Computed values

According to LDA, the (11-20) facet of YAlO3 (R-3c) (5.3 Å film) has an electron affinity χ of 2.55 eV.
According to PBE+D4, the (001) facet of AuGa (Pnma) (6.5 Å film) (remark: doubtful) has a mean density of states in a window of roughly ±0.2 eV centred on E_F of 0.288 states/eV per atom.
According to PBE, Nb2ZrTiO8 (I4/mmm) (remark: doubtful: it includes the strain energy of another functional's geometry) has a formation enthalpy of -2.71 eV per atom.
According to LDA, ordered AlP0.2As0.8 (I-4) (remark: doubtful) has a conduction-band effective mass of 0.36 mₑ.
At the RPBE level, CuZnH3 (Pm-3m) shows a mean density of states in a window of roughly ±0.4 eV centred on E_F of 0.208 states/eV per atom, an elastic constant C11 of 46.50 GPa, an elastic constant C12 of 69.79 GPa and an elastic constant C44 of -34.19 GPa.
According to PBEsol, the (11-20) surface of CuPt-ordered Ga2AsSb (R3m) (8.3 Å film) has a VBM depth below vacuum of 4.73 eV.
According to LDA+U, MnCdV2O7 (C2) has a maximum local spin moment of 4.455 μ_B and an enthalpy of mixing ΔH_mix from the C2/m end members Mn2V2O7 and Cd2V2O7 of 3.485 meV atom⁻¹.
At the PBE level, the (11-20) facet of Al2NP (R3m) (8.6 Å film) shows an electron affinity χ of 4.42 eV.